Simulation summary

crystal  symmetry  system  functional  theoretical Eg (direct) [eV]
YAgSeS  P3m1  +1% biaxial strain in the (0001) plane  HSE06  2.640